crystal; space group; functional; remark; result
VFe4AlSi2; R-3m; GGA-PBEsol; -; "G_VRH 159.0 GPa; E_VRH 395.4 GPa; elastic stiffness coefficient c11 471.9 GPa; elastic stiffness coefficient c12 149.2 GPa; elastic stiffness coefficient c13 152.1 GPa"
GaHgRbF6; P312; GGA-PBEsol; -; "G_VRH 10.35 GPa; E_VRH 27.85 GPa; elastic stiffness coefficient c11 63.84 GPa; elastic stiffness coefficient c12 44.72 GPa; elastic stiffness coefficient c13 17.95 GPa"
NaClF6; R-3; PET-MAD-S 1.6 (machine-learned potential); -; "G_VRH 5.41 GPa; E_VRH 15.05 GPa; elastic stiffness coefficient c11 23.08 GPa; elastic stiffness coefficient c12 17.60 GPa; elastic stiffness coefficient c13 20.89 GPa; elastic stiffness coefficient c33 61.92 GPa"
BiCuBaTe3; P2_1/m; PET-OMat-S (machine-learned potential); -; "G_VRH 15.16 GPa; E_VRH 38.53 GPa; Poisson's ratio ν_H in the Hill approximation 0.271; longitudinal sound velocity v_l (polycrystalline) 2.757 km s⁻¹; transverse acoustic velocity v_T in polycrystalline form 1.547 km s⁻¹; elastic Debye temperature θ_D 157.2 K"
Ga2GeTe; I-42d; GGA-PBEsol; -; "G_VRH 30.21 GPa; E_VRH 75.81 GPa; elastic stiffness coefficient c11 79.06 GPa; elastic stiffness coefficient c12 38.28 GPa; elastic stiffness coefficient c13 36.94 GPa"
Ca2AuGa; Fm-3m; PET-OMat-S (machine-learned potential); -; "G_VRH 14.52 GPa; E_VRH 39.04 GPa; elastic stiffness coefficient c11 48.25 GPa; elastic stiffness coefficient c12 38.47 GPa; elastic stiffness coefficient c44 28.89 GPa; Poisson's ratio ν_H in the Hill approximation 0.344"
Al2HF5; C2; PET-OMAD-S (machine-learned potential); -; "G_VRH 54.89 GPa; E_VRH 114.6 GPa; highest phonon frequency at q = 0 for the cell used in the calculation 1769 1/cm; energy relative to the composition-weighted average of AlH3 and AlF3 in their R-3c forms 15.49 meV atom⁻¹; Poisson's ratio ν_H in the Hill approximation 0.044; longitudinal sound velocity v_l (polycrystalline) 6.340 km s⁻¹"
MgCaK2As2; P-4m2; N12; -; "G_VRH 15.91 GPa; E_VRH 39.34 GPa; elastic stiffness coefficient c11 54.76 GPa; elastic stiffness coefficient c12 10.82 GPa; elastic stiffness coefficient c13 14.70 GPa"
AlNiF6; C2/m; rVV10; -; "G_VRH 32.64 GPa; E_VRH 81.06 GPa; maximum local spin moment 0.842 μ_B; Poisson's ratio ν_H in the Hill approximation 0.241"
GaSc5N6; Pmmm; GGA-PBEsol; -; "G_VRH 146.7 GPa; E_VRH 357.7 GPa; Poisson's ratio ν_H in the Hill approximation 0.220; longitudinal sound velocity v_l (polycrystalline) 9.233 km s⁻¹; transverse acoustic velocity v_T in polycrystalline form 5.533 km s⁻¹"
SnBeSb2; I-42d; PET-OMAD-S (machine-learned potential); -; "G_VRH 25.56 GPa; E_VRH 65.56 GPa; elastic stiffness coefficient c11 74.48 GPa; elastic stiffness coefficient c12 39.23 GPa; elastic stiffness coefficient c13 38.85 GPa; elastic stiffness coefficient c33 69.71 GPa"
Ca4As2ClBr; P2/m; SevenNet-l3i5 (machine-learned potential); -; "G_VRH 14.87 GPa; E_VRH 39.36 GPa; Poisson's ratio ν_H in the Hill approximation 0.324; longitudinal sound velocity v_l (polycrystalline) 4.233 km s⁻¹; transverse acoustic velocity v_T in polycrystalline form 2.160 km s⁻¹; elastic Debye temperature θ_D 238.1 K"
LaNbSe4; P2/c; GGA-PBEsol; -; "G_VRH 17.97 GPa; E_VRH 49.06 GPa; Poisson's ratio ν_H in the Hill approximation 0.365; longitudinal sound velocity v_l (polycrystalline) 3.792 km s⁻¹; transverse acoustic velocity v_T in polycrystalline form 1.750 km s⁻¹"
InNbHfC; P-3m1; SevenNet-l3i5 (machine-learned potential); -; "G_VRH 54.78 GPa; E_VRH 144.2 GPa; elastic stiffness coefficient c11 204.5 GPa; elastic stiffness coefficient c12 87.34 GPa; elastic stiffness coefficient c13 93.99 GPa; elastic stiffness coefficient c33 218.6 GPa"
PbBaSr2Te4; P2/m; PET-OMAD-S (machine-learned potential); -; "G_VRH 18.68 GPa; E_VRH 47.70 GPa; Poisson's ratio ν_H in the Hill approximation 0.277; longitudinal sound velocity v_l (polycrystalline) 3.240 km s⁻¹; transverse acoustic velocity v_T in polycrystalline form 1.800 km s⁻¹; elastic Debye temperature θ_D 179.0 K"
BiIn2SbTe4; P2/m; DFT-LDA; -; "G_VRH 27.14 GPa; E_VRH 67.30 GPa; Poisson's ratio ν_H in the Hill approximation 0.240; longitudinal sound velocity v_l (polycrystalline) 3.322 km s⁻¹; transverse acoustic velocity v_T in polycrystalline form 1.943 km s⁻¹; elastic Debye temperature θ_D 204.4 K"
Bi6In3CaSr2; C2/m; PET-MAD-S 1.6 (machine-learned potential); -; "G_VRH 11.89 GPa; E_VRH 32.31 GPa; highest phonon frequency at q = 0 for the cell used in the calculation 157.0 1/cm; energy relative to the composition-weighted average of SrInBi2 and CaInBi2 in their P4/mmm forms -1.854 meV atom⁻¹; Poisson's ratio ν_H in the Hill approximation 0.359; longitudinal sound velocity v_l (polycrystalline) 2.577 km s⁻¹"
ZrTiMo; I4mm; MACE-MPA-0 (machine-learned potential); -; "G_VRH 29.39 GPa; E_VRH 81.31 GPa; elastic stiffness coefficient c11 197.0 GPa; elastic stiffness coefficient c12 75.03 GPa; elastic stiffness coefficient c13 86.98 GPa; elastic stiffness coefficient c33 156.5 GPa"
CuNiTi4; P4/mmm; EAM (force field); doubtful: it relaxed to a cell whose proportions differ from the given one's by over 8%; "G_VRH 37.14 GPa; E_VRH 100.5 GPa; elastic stiffness coefficient c11 128.6 GPa; elastic stiffness coefficient c12 104.2 GPa; elastic stiffness coefficient c13 108.2 GPa; elastic stiffness coefficient c33 131.4 GPa"
Al3In4Sb4As3; R3m; MACE-MPA-0 (machine-learned potential); -; "G_VRH 19.43 GPa; E_VRH 51.13 GPa; elastic stiffness coefficient c11 75.54 GPa; elastic stiffness coefficient c12 31.16 GPa; elastic stiffness coefficient c13 28.61 GPa; elastic stiffness coefficient c33 89.52 GPa"
InGa2BAs3P; Cm; PET-OMat-S (machine-learned potential); -; "G_VRH 38.46 GPa; E_VRH 96.64 GPa; highest phonon frequency at q = 0 for the cell used in the calculation 587.3 1/cm; energy relative to the composition-weighted average of InGa2BAs4 and InGa2BP4 in their Cm forms 10.73 meV atom⁻¹; Poisson's ratio ν_H in the Hill approximation 0.257; empirically predicted hardness H_V 5.807 GPa"
HgSb2S4; C2/m; PET-OMat-S+D3(BJ) (machine-learned potential); -; "G_VRH 12.15 GPa; E_VRH 32.41 GPa; Poisson's ratio ν_H in the Hill approximation 0.334; longitudinal sound velocity v_l (polycrystalline) 2.948 km s⁻¹; transverse acoustic velocity v_T in polycrystalline form 1.473 km s⁻¹; elastic Debye temperature θ_D 170.0 K"
Ba3In2As4; C2/m; PET-MAD-S 1.6 (machine-learned potential); -; "G_VRH 17.75 GPa; E_VRH 45.56 GPa; Poisson's ratio ν_H in the Hill approximation 0.283; longitudinal sound velocity v_l (polycrystalline) 3.273 km s⁻¹; transverse acoustic velocity v_T in polycrystalline form 1.799 km s⁻¹; elastic Debye temperature θ_D 188.7 K"
TlHSiF6; P1; GGA-PBEsol; -; "G_VRH 3.80 GPa; E_VRH 10.27 GPa; Poisson's ratio ν_H in the Hill approximation 0.351; longitudinal sound velocity v_l (polycrystalline) 2.056 km s⁻¹; transverse acoustic velocity v_T in polycrystalline form 0.986 km s⁻¹"
Mo3TaCN; Cm; PET-OMat-S (machine-learned potential); -; "G_VRH 80.08 GPa; E_VRH 217.3 GPa; Poisson's ratio ν_H in the Hill approximation 0.357; longitudinal sound velocity v_l (polycrystalline) 5.761 km s⁻¹; transverse acoustic velocity v_T in polycrystalline form 2.719 km s⁻¹; elastic Debye temperature θ_D 391.0 K"
CGe12Si3; P3m1; PET-OMAD-S (machine-learned potential); -; "G_VRH 43.19 GPa; E_VRH 108.6 GPa; elastic stiffness coefficient c11 131.6 GPa; elastic stiffness coefficient c12 48.78 GPa; elastic stiffness coefficient c13 37.30 GPa; elastic stiffness coefficient c33 160.0 GPa"
LuKPo2; P6_3/mmc; PET-MAD-S 1.6 (machine-learned potential); -; "G_VRH 19.76 GPa; E_VRH 48.53 GPa; elastic stiffness coefficient c11 63.23 GPa; elastic stiffness coefficient c12 18.25 GPa; elastic stiffness coefficient c13 14.03 GPa; elastic stiffness coefficient c33 50.72 GPa"
AlIn4As5; I-4m2; PET-OMAD-S (machine-learned potential); -; "G_VRH 25.93 GPa; E_VRH 67.21 GPa; elastic stiffness coefficient c11 96.05 GPa; elastic stiffness coefficient c12 24.95 GPa; elastic stiffness coefficient c13 44.08 GPa; elastic stiffness coefficient c33 76.24 GPa"
LiMgPtBi; F-43m; PET-MAD-S 1.6 (machine-learned potential); -; "G_VRH 17.79 GPa; E_VRH 49.25 GPa; elastic stiffness coefficient c11 79.85 GPa; elastic stiffness coefficient c12 66.60 GPa; elastic stiffness coefficient c44 33.57 GPa; Poisson's ratio ν_H in the Hill approximation 0.384"
NbAlO4; Pnc2; PET-OMAD-S (machine-learned potential); -; "G_VRH 77.84 GPa; E_VRH 206.4 GPa; Poisson's ratio ν_H in the Hill approximation 0.326; longitudinal sound velocity v_l (polycrystalline) 7.719 km s⁻¹; transverse acoustic velocity v_T in polycrystalline form 3.926 km s⁻¹; elastic Debye temperature θ_D 606.5 K"
AgCd2BaSi; I4mm; PET-OMAD-S (machine-learned potential); -; "G_VRH 24.54 GPa; E_VRH 63.89 GPa; elastic stiffness coefficient c11 87.73 GPa; elastic stiffness coefficient c12 23.03 GPa; elastic stiffness coefficient c13 45.39 GPa; elastic stiffness coefficient c33 82.95 GPa"
Zn2Cd2MgO5; R3m; GGA-PBEsol; -; "G_VRH 28.45 GPa; E_VRH 78.97 GPa; elastic stiffness coefficient c11 152.4 GPa; elastic stiffness coefficient c12 95.17 GPa; elastic stiffness coefficient c13 90.04 GPa"